Simulation summary

We ran LDA on AlCu (P6/mmm, No. 191) (+2.4% strain along [1-100], no Poisson relaxation) and found that its electronic DOS in a window of about ±0.2 eV centered on the Fermi energy is 0.299 states/eV per atom and its tension-positive uniaxial stress is 5.269 GPa.

When WGa2 (R-3m, No. 166) is calculated with r²SCAN, the mass per unit volume is 10.84 g/cm³, the mean nearest-neighbour distance is 2.482 angstrom, the a is 3.858 angstrom, the lattice parameter c is 23.06 angstrom and the average Ga-site bond length (3 nearest neighbors) is 2.417 angstrom.

We ran MS-PBEl on WCo3Al2 (P4/mmm, No. 123) and found that its electronic DOS in a window of about ±0.2 eV centered on the Fermi energy is 0.385 states/eV per atom.

We ran vdW-DF3-opt2 on Li5Pd (P-62m, No. 189) and found that its enthalpy of formation is -0.2 eV per atom.

We ran rVV10 on Ni2PtSe6 (R-3, No. 148) and found that its electronic DOS in a window of about ±0.4 eV centered on the Fermi energy is 0.462 states/eV per atom, its G_VRH is 27.41 GPa, its Young's modulus (Voigt–Reuss–Hill average) is 71.34 GPa, its highest zone-center phonon frequency of the computed cell is 242.7 cm^-1, its mixing enthalpy with respect to P-3m1 NiSe2 and P-3m1 PtSe2 is 8.051 meV/atom and its polycrystalline Poisson's ratio ν (Hill average) is 0.301.

We ran HSEsol on TiRh2Al (P4/mmm) and found that its electronic DOS in a window of about ±0.2 eV centered on the Fermi energy is 0.375 states/eV per atom and its Fermi-surface average of v_F is 5.303 10⁵ m/s.

We ran HSE06 on In3AlPAs3 (Pmm2, No. 25) and found that its computed energy band gap is 1.0 eV.

When corundum-type V2O3 (R-3c) (+0.8% uniaxial strain along [0001]) is calculated with SOGGA11, the magnetic moment is 0.5 μB per atom.

We ran PBEsol on GeSn4C (Cm, No. 8) (at 4.5 GPa) (remark: without LO-TO splitting) and found that its highest optical phonon frequency at Γ is 632 cm^-1.

When NaMgBN2 (I-4m2, No. 119) is calculated with SevenNet-l3i5 (machine-learned potential), the lowest optical phonon frequency at Γ (imaginary shown as negative) is 145.4 cm^-1.

When Cu3Zn2Al (Cmmm) is calculated with SOGGA, the electronic DOS in a window of about ±0.2 eV centered on the Fermi energy is 0.201 states/eV per atom.

We ran optB86b-vdW on Ba2Ga3Si (P6/mmm, No. 191) (under biaxial strain of -3% in the (11-20) plane, other dimensions fixed) and found that its electronic DOS in a window of about ±0.4 eV centered on the Fermi energy is 0.510 states/eV per atom.